First-principles data

CaPd2Sn in Fm-3m, cubic, wavelength: 633, thickness: 10
functional: PBEsol, for the best-conducting or the mean polarisation
energy of the lowest plasmon for the best-conducting or the mean polarisation: 12.08 eV

B2 YCu
functional: r²SCAN, for the best-conducting or the mean polarisation
remark: above a zero of ε1 at 2.17 eV that is too damped to count
energy of the lowest plasmon for the best-conducting or the mean polarisation: 10.34 eV

Ti2Ag2Al in I4/mmm, tetragonal, wavelength: 300, thickness: 10
functional: PBEsol, for the best-conducting or the mean polarisation
remark: above a zero of ε1 at 0.73 eV that is too damped to count
energy of the lowest plasmon for the best-conducting or the mean polarisation: 11.95 eV

PtSbS in P213, cubic
functional: r²SCAN, for the best-conducting or the mean polarisation
energy of the lowest plasmon for the best-conducting or the mean polarisation: 19.47 eV